{"compound": "cubic O3Y2", "space_group": "Ia-3, No. 206", "system": "Cu atom occupying an Y lattice site (Cu_Y), at the Y site with 6 O neighbors (average distance 2.28 Å), spin moment 2 μB in the 0 charge state and 1 μB in the -1 charge state, with the -1 charge state in a metastable structure", "method": "DD-r2SCAN + one-dimensional multiphonon theory with HSE06 coupling", "remark": "the host also self-traps holes; from an extrapolated curve; other routes probably dominate; such values missed their lab check badly, and real capture can be far faster", "direct multiphonon capture cross-section at 300 K (hole capture at charge -1) [cm²]": 3.6e-17}
{"compound": "GaInO4Zn", "space_group": "P2/m, No. 10", "system": "pair made of a N atom occupying an O lattice site and a Mg atom occupying a Zn lattice site (N_O–Mg_Zn), no cation disorder, O site with first shell of 2 Ga + 2 Zn at mean distance 2.03 Å, net spin moment 1 μB in charge state 0 and 0 μB in charge state -1", "method": "HISS + one-dimensional multiphonon theory with HSE06 coupling", "remark": "the pair isn't bound at some charges; such values missed their lab check badly, and real capture can be far faster", "direct multiphonon capture cross-section at 300 K (electron capture at charge 0) [cm²]": 3.2e-15}
{"compound": "low quartz (O2Si)", "system": "pair made of a Mg atom occupying a Si lattice site and a F atom occupying an O lattice site (Mg_Si–F_O), μ_tot(q = +1) = 0 μB, μ_tot(q = 0) = 1 μB", "method": "HSE06 + one-dimensional multiphonon theory", "remark": "it has rearranged away from the named sites; one vibration describes it poorly; from an extrapolated curve; other routes probably dominate; such values missed their lab check badly, and real capture can be far faster", "direct multiphonon capture cross-section at 300 K (electron capture at charge +1) [cm²]": 9.6e-15, "direct multiphonon capture cross-section at 150 K (electron capture at charge +1) [cm²]": 1.1e-14, "direct multiphonon capture cross-section at 450 K (electron capture at charge +1) [cm²]": 1e-14, "direct multiphonon capture coefficient at 300 K (electron capture at charge +1) [cm³/s]": 1.6e-07, "activation energy of the capture cross-section near 300 K (electron capture at charge +1) [eV]": 0.00}
{"compound": "wurtzite AlN", "space_group": "P6_3mc, No. 186", "system": "pair made of an Al-site vacancy and a C atom occupying a N lattice site (V_Al–C_N), μ_tot(q = +3) = 1 μB, μ_tot(q = +2) = 0 μB", "method": "HISS + one-dimensional multiphonon theory with HSE06 coupling", "remark": "it has rearranged away from the named sites; the same atoms are lower as another defect; an unsure charge correction; the carrier changes its orbital on the way; from an extrapolated curve; the repulsion is overstated; such values missed their lab check badly, and real capture can be far faster", "direct multiphonon capture cross-section at 300 K (hole capture at charge +2) [cm²]": 5.2e-21}
{"compound": "monoclinic HfO2", "space_group": "P21/c", "system": "La on Hf's site next to Zr on Hf's site, net spin 1 μB at charge 0 and 0 μB at charge -1", "method": "DD-r2SCAN + one-dimensional multiphonon theory with HSE06 coupling", "remark": "the host also self-traps holes; from an extrapolated curve; near or past the s-wave limit, so it only shows fast capture; such values missed their lab check badly, and real capture can be far faster", "direct multiphonon capture cross-section at 300 K (hole capture at charge -1) [cm²]": 1.5e-13}
{"compound": "C", "space_group": "Fd-3m", "system": "As on C's site next to interstitial H, net spin 1 μB at charge +1 and 0 μB at charge 0, in a metastable form at charge +1", "method": "r2SCAN + one-dimensional multiphonon theory with HSE06 coupling", "remark": "the pair isn't bound at some charges; other routes probably dominate; such values missed their lab check badly, and real capture can be far faster", "direct multiphonon capture cross-section at 300 K (hole capture at charge 0) [cm²]": 1.8e-22}
{"compound": "wurtzite OZn", "space_group": "P6_3mc, No. 186", "system": "Ru atom occupying a Zn lattice site (Ru_Zn), μ_tot(q = +3) = 1 μB, μ_tot(q = +2) = 0 μB", "method": "HSE06 + one-dimensional multiphonon theory", "remark": "the repulsion is overstated; such values missed their lab check badly, and real capture can be far faster", "direct multiphonon capture cross-section at 300 K (hole capture at charge +2) [cm²]": 3e-23, "direct multiphonon capture cross-section at 450 K (hole capture at charge +2) [cm²]": 3.8e-22, "direct multiphonon capture coefficient at 300 K (hole capture at charge +2) [cm³/s]": 2.7e-16, "activation energy of the capture cross-section near 300 K (hole capture at charge +2) [eV]": 0.18}
{"compound": "4H-SiC", "space_group": "P63mc", "system": "P on C's site next to P on Si's site, on the hexagonal site of C and the quasi-cubic site of Si, net spin 1 μB at charge +1 and 0 μB at charge 0", "method": "HISS + one-dimensional multiphonon theory with HSE06 coupling", "remark": "one charge is never the lowest (negative U); from an extrapolated curve; near or past the s-wave limit, so it only shows fast capture; such values missed their lab check badly, and real capture can be far faster", "direct multiphonon capture cross-section at 300 K (electron capture at charge +1) [cm²]": 1.8e-13}